First-principles data

Crystal; Space group; measured; Functional; Result
Mg₄Pd₂Au₃; C2/m, #12; -; r²SCAN; ⟨ε_2^inter⟩ (800–2500 nm) 39
Hf₂Fe₃Ga₄; Fmmm, #69; -; r²SCAN; "principal component of the electric field gradient at the hafnium site -5.58 ×10²¹ V/m²; Hf quadrupolar asymmetry parameter η_Q 0.35; modulus of the hafnium nuclear quadrupole coupling e²Qq/h 455 MHz; highest Hf NQR frequency 96.2 MHz; principal component of the electric field gradient at the gallium site -7.21 ×10²¹ V/m²; Ga quadrupolar asymmetry parameter η_Q 0.60"
Ba₂GaTiTe₅; Cmc2₁, #36; -; r2SCAN+rVV10; "Bader partial charge averaged over Ba sites 1.40 e; Bader partial charge averaged over Ga sites 0.68 e; Bader partial charge averaged over Ti sites 1.46 e; Bader partial charge averaged over Te sites -0.99 e"
NbCrCo; Imma; -; r²SCAN; "d_NN(Cr–Cr) 2.34 Å; d_NN(Cr–Co) 2.43 Å; d_NN(Nb–Co) 2.78 Å"
Li₄Yb(BO₃)₂; Pnnm, #58; -; r²SCAN; D(E_F) 0.12 per eV per atom
C₁₆H₁₂FeN₆S₄; P2₁/c, #14; -; r2SCAN+rVV10; "H 1s orbital occupancy per atom 0.6; mean energy of the filled hydrogen 1s states measured from the Fermi level -7.94 eV; S 3p orbital occupancy per atom 4.3; mean energy of the filled sulfur 3p states measured from the Fermi level -3.49 eV"
SrAu₁₀Zn₂; Fmmm, #69; -; r²SCAN; "real dielectric function ε_1(633 nm) -18; absorptive part ε_2 of the complex permittivity for 633 nm light 14"
Zr₃C₂; P3̄m1, #164; -; r²SCAN; magnetic moment per atom 0.0 Bohr magnetons per atom
ordered Hf₀.₇₅Ti₀.₂₅; Pmm2, #25; -; r²SCAN; "real dielectric function ε_1(633 nm) 3.1; absorptive part ε_2 of the complex permittivity for 633 nm light 30"
Cs₂KRuOF₅; I4mm, #107; -; r²SCAN; magnetic moment per atom 0.0 Bohr magnetons per atom
Fe₂CoAl₂B₂; Cmmm, #65; -; r²SCAN; ΔE_f -0.4 eV per atom
Mg4In3Bi2; P-1; -; r2SCAN+rVV10; "average atomic basin volume of magnesium from Bader analysis 9.0 Å³; average atomic basin volume of indium from Bader analysis 33.7 Å³; average atomic basin volume of bismuth from Bader analysis 43.3 Å³"
Rb5AgPoO2; P4/mmm; -; r2SCAN+rVV10; effective mass of electrons 0.75 m_e
BaLa2Cr2O7; I4/mmm; -; r2SCAN+U; "modulus of the lanthanum nuclear quadrupole coupling e²Qq/h 66.1 MHz; highest La NQR frequency 14.2 MHz; principal component of the electric field gradient at the chromium site 1.80 ×10²¹ V/m²; Cr quadrupolar asymmetry parameter η_Q 0.00; modulus of the chromium nuclear quadrupole coupling e²Qq/h 6.53 MHz; highest Cr NQR frequency 3.26 MHz"
Cs₂KV₃F₁₂; P1̄, #2; -; r2SCAN+U; m_e* at 14° from [011̄] 41 m_e
Zr4IrPt; P4/mcc; -; r²SCAN; worst-axis ρ_0λ 18.8 ×10⁻¹⁶ Ω m²
VP4O12; C2/m; -; r2SCAN+U; J_s 0.043 T
Cu3SbTe4; I-42m; -; r2SCAN+rVV10; "Cu 3d orbital occupancy per atom 9.8; mean energy of the filled copper 3d states measured from the Fermi level -2.72 eV; Sb 5s orbital occupancy per atom 1.7; mean energy of the filled antimony 5s states measured from the Fermi level -10.31 eV; Sb 5p orbital occupancy per atom 2.9; Te 5s orbital occupancy per atom 1.8"
orthorhombic KCdF3; Pnma; refractive index = 1.46 (at 589 nm); r2SCAN shifted to the HSE06 gap; "long-wavelength limit of the optical refractive index n_∞ 1.48; ε_∞ 2.19; n(589 nm) 1.49; birefringence in the long-wavelength limit 0.001; Δn(589 nm) 0.001; Abbe coefficient 73"
FePd6Zn2; P42/mnm; -; r²SCAN; "J_s 0.38 T; P(E_F) -12 %"
Ca2CuIn3; Cm; -; r²SCAN; "rigidity modulus 28.8 GPa; Young's modulus (Y) 72.3 GPa; Poisson ratio 0.26; mass per unit volume 5.47 g/cc; bulk modulus 49.0 GPa; universal anisotropy index (5G_V/G_R + K_V/K_R − 6) 0.29"
ZrCuSiP; P4/nmm; -; r²SCAN; "principal component of the electric field gradient at the zirconium site 2.29 ×10²¹ V/m²; Zr quadrupolar asymmetry parameter η_Q 0.00; modulus of the zirconium nuclear quadrupole coupling e²Qq/h 9.75 MHz; highest Zr NQR frequency 2.92 MHz; principal component of the electric field gradient at the copper site 1.40 ×10²¹ V/m²; Cu quadrupolar asymmetry parameter η_Q 0.00"
V₉GaGeSi; Pmm2, #25; -; r²SCAN; magnetic moment per atom 0.2 Bohr magnetons per atom
LaAtBr; Cmcm, #63; -; r2SCAN+rVV10; "imaginary part of the interband dielectric function at 0.5 eV 0.20; imaginary part of the interband dielectric function at 0.75 eV 2.3; imaginary part of the interband dielectric function at 1 eV 4.7; imaginary part of the interband dielectric function at 1.25 eV 7.1; imaginary part of the interband dielectric function at 1.5 eV 2.9; imaginary part of the interband dielectric function at 2 eV 2.1"
Cs₂AgYBr₆; Fm3̄m, #225; -; r2SCAN+rVV10 shifted to the HSE06 gap; "long-wavelength limit of the optical refractive index n_∞ 1.83; ε_∞ 3.36; n(589 nm) 1.87; Abbe coefficient 30; direct absorption onset at α = 1 μm⁻¹ 5.08 eV; theoretical optical absorption onset relative to E_g 0.41 eV"
MgCoNiAl; F-43m; -; r²SCAN; "reflectance (λ = 450 nm) 43 %; reflectance (λ = 550 nm) 55 %; reflectance (λ = 633 nm) 62 %; reflectance (λ = 650 nm) 62 %"
Li2MgSbS4; Imma; -; HSE; theoretical SOC-corrected band gap 0.00 eV
cebaite Ba₃Ce₂(CO₃)₅F₂; -; -; r2SCAN+U; J_s 0.065 T
BaSr₂Ga₂Sn₂; Immm, #71; -; r²SCAN; "volume-specific absorption cross-section σ_abs/V of a small sphere in H₂O (400–700 nm) 13 μm²/μm³; volume-specific absorption cross-section σ_abs/V of a small sphere in H₂O (700–1350 nm) 3.9 μm²/μm³"
SrBi3CuS6; Pmc21; -; r²SCAN; splitting of the top two valence bands 0.00 eV
ErNi4Au; F-43m; -; r²SCAN; "Er 5d orbital occupancy per atom 2.5; mean energy of the filled erbium 5d states measured from the Fermi level -2.81 eV; Ni 3d orbital occupancy per atom 8.9; mean energy of the filled nickel 3d states measured from the Fermi level -1.62 eV; Au 5d orbital occupancy per atom 9.6; mean energy of the filled gold 5d states measured from the Fermi level -4.73 eV"
CoSeO₃·H₂O; P2₁/c, #14; -; r2SCAN+U+rVV10; "Co 3d orbital occupancy per atom 7.2; VBM-referenced center of mass of the occupied Co 3d partial DOS -2.39 eV; H 1s orbital occupancy per atom 0.4; VBM-referenced center of mass of the occupied H 1s partial DOS -7.80 eV; Se 4p orbital occupancy per atom 2.1; VBM-referenced center of mass of the occupied Se 4p partial DOS -5.26 eV"